compound	space group	system	method	work function [eV]
Pt3Ge	C2/m	(010) surface, 11.7 Å film	PBEsol	5.35
ordered ReSi0.5Ge0.5 (100)	P21, No. 4	14.6 Å thick film	PBEsol	4.60
θ-Al2Cu (101)	I4/mcm, No. 140	5.7 Å thick film	PBE	4.43
RuCoNi (001)	P21/m, No. 11	12.3 Å thick film	RPBE	4.85